crystal	space group	case	measured	functional	remark	conduction-band effective mass [m_0]
B6P5As	Cm	+3.38% shear strain between [001] and [010]	-	r²SCAN	-	0.31
MgCN$_{2}$	R-3m	-1.5% biaxial strain in (11-20), no Poisson relaxation	-	HSE	doubtful	0.87
C$_{4}$H$_{5}$BrIN$_{3}$	P-1	-	-	r2SCAN+D3(BJ)	doubtful	4.84
NaLaZr2O6	R3	-2.25% uniaxial strain along [1-100]	-	r²SCAN	-	1.38
TlInMnSnI6	R3	-	-	LAK	-	0.43
cubic CaSiO3 perovskite	Pm-3m	-	-	r²SCAN	-	0.38
BI$_{3}$	P6$_{3}$/m	-	-	LDA	-	1.15
Au2ZnSiSe4	Pmn21	-3% uniaxial strain along [001], other dimensions held	-	GGA-PBEsol	-	0.21
CdGa4S7	C2/c	-	-	r²SCAN	-	0.20
Br3F	Cmc21	at 4 GPa	-	r2SCAN+D3(BJ)	-	0.41
C$_{18}$H$_{10}$Cl$_{2}$O$_{2}$S$_{2}$	P-1	-1.2% uniaxial deformation along [100]	-	TASK	doubtful	6.58
Ag$_{2}$HgSiSeTe$_{3}$	Cm	-	-	LDA	doubtful: the gap is so narrow that the bands may be inverted	0.07
C$_{7}$H$_{8}$S	P2$_{1}$	-	-	rVV10	-	1.37
Ga$_{2}$AlB$_{2}$N$_{5}$	Imm2	-	-	TM	doubtful	0.44
6H-ZnS	P63mc	-	ZnS (phase not stated): electron mass 0.28 m_e (300 K)	r²SCAN	-	0.19
TlInB$_{2}$O$_{6}$	R-3	-3% biaxial strain in (11-20), no Poisson relaxation	-	GGA-PBEsol	-	0.47
ferroelectric orthorhombic HfO$_{2}$	-	-0.75% uniaxial deformation along [001]	-	GGA-PBEsol	-	1.82
Cs$_{3}$RbOCl$_{2}$	Immm	-	-	AM05	-	0.41
WMo$_{2}$Se$_{4}$Te$_{2}$	P3m1	+3.6% strain along [11-20], no Poisson relaxation	-	HSE06+D3	-	0.54
C$_{6}$H$_{18}$Cr$_{2}$N$_{12}$	R-3	pressurized to 4 GPa	-	rVV10	-	3.38
ordered ZrS$_{0.2}$Se$_{1.8}$	P3m1	-	-	r2SCAN+D3(BJ)	-	0.52
Lu$_{6}$TeO$_{12}$	R-3	-	-	MS2	-	0.58
PbBeZn$_{2}$Se$_{4}$	P3m1	-	-	GGA-PBEsol	doubtful: the gap is so narrow that the bands may be inverted	0.86
ZnCdTe2	P-4m2	-	-	LDA	-	0.06
Ca$_{6}$NAsBi$_{2}$	Fm-3m	-	-	r²SCAN	-	0.15
C$_{28}$H$_{16}$N$_{2}$	C2/c	+1.2% shear, axes [010] and [001]	-	LDA	doubtful	4.22
MgScInSiO$_{6}$	R3	fixed MgAlInSiO$_{6}$ cell	-	HSE12s	-	0.46
ordered Ba$_{0.5}$Sr$_{0.5}$AlF$_{5}$	C2	fixed BaSrGa$_{2}$F$_{10}$ cell	-	EV93	-	0.56
Rb$_{3}$TcO$_{4}$	I-42m	-2% uniaxial deformation along [100]	-	HSE	-	1.44
CS$_{2}$	P4$_{2}$/mnm	+1.5% equibiaxial strain in (001)	-	HSE06+D3	-	1.52
rock-salt SrO	Fm-3m	-	electron mass 0.77 m_e (polaron, Hall mobility)	r²SCAN	-	0.51
Na$_{3}$Ba$_{3}$As$_{2}$Bi	P-62m	pressurized to 3 GPa	-	GGA-PBEsol	-	0.22